First-principles data

Sc2Pd in Fd-3m
functional: AM05
remark: doubtful: it includes the strain energy of another functional's geometry
ΔE_f: -0.63 eV/atom